Computed values

K2AgSbO4 in I-4, -1% biaxial strain in the (001) plane; vdW-DF3-opt2; E_strained − E_unstrained 0.923 meV/atom; mean in-plane normal stress in the tension-positive convention -0.720 GPa
TiGeO4 in Cmmm, -1.5% uniaxial strain along [001]; rMS-RPBEl; E_strained − E_unstrained 3.268 meV/atom; σ (uniaxial, tension positive) -6.204 GPa